Calculated properties

Task: estimate the ωB97M-V//r2SCAN+rVV10 result for EtSH adsorbed on bare monoclinic HfO2(001) (coverage 0.95 per nm², reacted: split into C2H5S (on Hf) and H (on O), 1 S-H bond opened) (remark: not checked against measurements; the surface is metastable, as it has a lower form; other products may be lower).
Answer: reactive adsorption energy from the gas (negative if exothermic) -1.99 eV